Simulation summary

1. Ba2AlTaO6 (space group Fm-3m): r2SCAN meta-GGA mean phonon frequency ⟨ω⟩ for Ba atoms 131 cm-1, mean phonon frequency ⟨ω⟩ for Al atoms 343 cm-1, mean phonon frequency ⟨ω⟩ for Ta atoms 185 cm-1, mean phonon frequency ⟨ω⟩ for O atoms 425 cm-1
2. CmCl3 (space group P63/m, No. 176): r2SCAN meta-GGA Cm-projected mean phonon frequency 80 cm-1, mean phonon frequency ⟨ω⟩ for Cl atoms 181 cm-1